When Ca5Sb4O15(0001) in P-3c1, #165 (slab: large) is calculated with the study of adsorption in HSE06 (starting from r2SCAN's structures), the adsorption energy of OH by HSE06 is 2.11 eV.